Q: What does PBE0 give for In3AlGa2As3Sb3 (space group P31m)?
A: The mixing energy relative to InGaAsSb and InAlAsSb in the P3m1 structure is 0.609 meV atom⁻¹.